According to r2SCAN+rVV10, polar orthorhombic HfO$_2$ (space group 29) with cation-site Mg at 3.12% and compensating O vacancies on 1.56% of the O sublattice (film orientation (001), 0% biaxial strain, single quasi-random Hf$_{31}$MgO$_{63}$ supercell, lowest unconstrained path located for switching 32 formula units) (remark: not checked against measurements; the path passes a structure below both polar states) has a ferroelectric switching barrier of 33.5 meV per formula unit.
At the r2SCAN meta-GGA level, Pca2₁ Hf$_{0.5}$Zr$_{0.5}$O$_2$ with 6.25% Ti on the cation sites ((001)-oriented film at -1% epitaxial strain, biaxial, one Hf$_{15}$Zr$_{15}$Ti$_2$O$_{64}$ special quasirandom structure, uniform switching through the t-phase) (remark: not checked against measurements) shows a ferroelectric switching barrier of 77.9 meV per formula unit, a reaction energy of polarization switching, E$_{final}$ − E$_{initial}$, without dopant rearrangement of 2.6 meV per formula unit and a P$_s$ = ΔP/2 along the c axis of 55.3 μC cm⁻².
At the r2SCAN meta-GGA level, polar orthorhombic Hf$_{0.5}$Zr$_{0.5}$O$_2$ (space group Pca2₁) (film orientation (111), +1% biaxial strain, single quasi-random Hf$_{16}$Zr$_{16}$O$_{64}$ supercell, lowest unconstrained path located for switching 32 formula units) (remark: not checked against measurements) shows a ferroelectric switching barrier of 60.0 meV per formula unit.
At the DFT-LDA level, polar orthorhombic ZrO$_2$ (space group 29) with cation-site Sr at 3.12% and compensating O vacancies on 1.56% of the O sublattice ((111)-oriented film at -2% epitaxial strain, biaxial, one Zr$_{31}$SrO$_{63}$ special quasirandom structure, uniform switching through the Pbcm phase, oxygen ions passing through the cation planes) (remark: not checked against measurements) shows a ferroelectric switching barrier of 115.2 meV per formula unit, a reaction energy of polarization switching, E$_{final}$ − E$_{initial}$, without dopant rearrangement of -1.5 meV per formula unit and a P$_s$ = ΔP/2 along the c axis of 62.7 μC cm⁻².
At the r2SCAN+rVV10 level, polar orthorhombic (Pca21) ZrO2 with Al on 6.25% of the cation sites and compensating vacancies on 1.56% of the O sites ((111) film at 0% biaxial strain, one quasi-random Zr30Al2O63 cell, uniform polarization reversal with the polar and spacer layers swapping roles) (remark: not checked against measurements) shows a ferroelectric switching barrier of 26.8 meV per formula unit, a reaction energy of polarization switching, E$_{final}$ − E$_{initial}$, without dopant rearrangement of 21.5 meV per formula unit, a P$_s$ = ΔP/2 along the c axis of 38.9 μC cm⁻² and a P$_s$ along the film normal of 22.7 μC cm⁻².
According to HSE06 on r2SCAN+rVV10 geometries, polar orthorhombic ZrO$_2$ (space group 29) with cation-site Mg at 3.12% and compensating O vacancies on 1.56% of the O sublattice ((111)-oriented film at +3% epitaxial strain, biaxial, one Zr$_{31}$MgO$_{63}$ special quasirandom structure, uniform switching through the Pbcm phase, oxygen ions passing through the cation planes) (remark: not checked against measurements; the polar phase is strongly distorted) has a ferroelectric switching barrier of 175.8 meV per formula unit.
At the HSE06 on r2SCAN+rVV10 geometries level, polar orthorhombic (Pca21) ZrO2 with Gd on 6.25% of the cation sites and compensating vacancies on 1.56% of the O sites ((001) film at 0% biaxial strain, one quasi-random Zr30Gd2O63 cell, lowest unconstrained path found for polarization reversal in 32 formula units) (remark: not checked against measurements) shows a ferroelectric switching barrier of 17.9 meV per formula unit.
According to HSE06 on r2SCAN+rVV10 geometries, polar Pca2₁ HfO$_2$ with cation-site fractions of 12.5% Sc and 12.5% Nb (fully relaxed, one Hf$_{24}$Sc$_4$Nb$_4$O$_{64}$ SQS, lowest unconstrained polarization switching pathway found for 32 f.u.) (remark: not checked against measurements) has a ferroelectric switching barrier of 60.7 meV per formula unit.
At the r2SCAN meta-GGA level, wurtzite Al$_{0.67}$Sc$_{0.33}$N containing 50 at.% gallium relative to total cations (zero stress, one Ga$_{24}$Sc$_{16}$Al$_8$N$_{48}$ SQS supercell, coherent switching path through the planar layered-hexagonal structure) (remark: not checked against measurements) shows a ferroelectric switching barrier of 193.8 meV per formula unit and a reaction energy of polarization switching, E$_{final}$ − E$_{initial}$, without dopant rearrangement of 0.7 meV per formula unit.
According to r2SCAN+rVV10, Pca2₁ Hf$_{0.5}$Zr$_{0.5}$O$_2$ with 6.25% Ge on the cation sites ((001) film, -1% biaxial strain, Hf$_{15}$Zr$_{15}$Ge$_2$O$_{64}$ SQS cell, homogeneous polarization switching with polar and spacer layers interchanged) (remark: not checked against measurements) has a ferroelectric switching barrier of 36.5 meV per formula unit, a reaction energy of polarization switching, E$_{final}$ − E$_{initial}$, without dopant rearrangement of 0.3 meV per formula unit and a P$_s$ = ΔP/2 along the c axis of 48.2 μC cm⁻².
According to r2SCAN+rVV10, wurtzite GaN with Gd on 16.7% of the cation sites ((0001) film at -2% biaxial strain, one quasi-random Ga40Gd8N48 cell, uniform polarization reversal through the layered hexagonal structure) (remark: not checked against measurements) has a ferroelectric switching barrier of 537.2 meV per formula unit and a reaction energy of polarization switching, E$_{final}$ − E$_{initial}$, without dopant rearrangement of 6.2 meV per formula unit.
At the HSE06 on r2SCAN+rVV10 geometries level, wurtzite AlN containing 8.33 at.% scandium relative to total cations ((0001) film, 0% biaxial strain, Al$_{44}$Sc$_4$N$_{48}$ SQS cell, homogeneous polarization switching via the h-BN-like structure) (remark: not checked against measurements) shows a ferroelectric switching barrier of 375.9 meV per formula unit.
At the GGA-PBEsol level, wurtzite Ga$_{0.75}$Sc$_{0.25}$N containing 2.08 at.% boron relative to total cations (fully relaxed, one Ga$_{35}$Sc$_{12}$BN$_{48}$ SQS, lowest unconstrained polarization switching pathway found for 48 f.u.) (remark: not checked against measurements) shows a ferroelectric switching barrier of 79.6 meV per formula unit.
At the r2SCAN+rVV10 level, polar orthorhombic Hf$_{0.5}$Zr$_{0.5}$O$_2$ (space group 29) with cation-site Al at 6.25% and compensating O vacancies on 1.56% of the O sublattice (film orientation (111), 0% biaxial strain, single quasi-random Hf$_{15}$Zr$_{15}$Al$_2$O$_{63}$ supercell, lowest unconstrained path located for switching 32 formula units) (remark: not checked against measurements; the saddle is unconfirmed) shows a ferroelectric switching barrier of 23.5 meV per formula unit.
At the HSE06 on r2SCAN+rVV10 geometries level, hexagonal wurtzite GaN with a cation-site Be fraction of 4.17% and an anion-site O fraction of 4.17% (zero stress, one Ga$_{46}$Be$_2$N$_{46}$O$_2$ SQS supercell, coherent switching path through the planar layered-hexagonal structure) (remark: not checked against measurements) shows a ferroelectric switching barrier of 465.6 meV per formula unit.
According to GGA-PBEsol, wurtzite Ga0.75Sc0.25N with Lu on 4.17% of the cation sites (stress-free, one quasi-random Ga34Sc12Lu2N48 cell, lowest unconstrained path found for polarization reversal in 48 formula units) (remark: not checked against measurements) has a ferroelectric switching barrier of 82.1 meV per formula unit.